compound  space group  system  experimental value  theory  remark  electron affinity [eV]
r-BN  R3m, #160  2D form, 2 layers  BN (cubic, F-43m): electron affinity -0.3 eV  r²SCAN+rVV10  doubtful  1.05